First-principles data

Q: What does LDA give for the antipolar Pbca phase of Hf₀.₅Zr₀.₅O₂ with Y and Nb substituted on 12.5% and 12.5% of the cation sites, respectively (fully relaxed Hf₁₂Zr₁₂Y₄Nb₄O₆₄ supercell, one special quasi-random structure) (remark: not checked against measurements)?
A: The total energy relative to the ferroelectric orthorhombic phase (Pca21) is -13.2 meV per formula unit.

Q: What does rev-vdW-DF2 give for the surface reaction CH₂CCHC(ads) → CH₂CCC(ads) + H(ads) on ScSi(010) with mixed Sc/Si termination (c < a < b) (remark: this method missed its lab check)?
A: The ETS − EIS, with the adsorbed reactant as initial state is 1.13 eV.